{"compound": "BeMnO4Zn2", "space_group": "I-42m", "system": "uniaxially strained by -2.4% along [110], zero transverse strain", "method": "GGA-PBEsol", "lowest zone-center optical phonon frequency (negative if imaginary) [1/cm]": 126.9}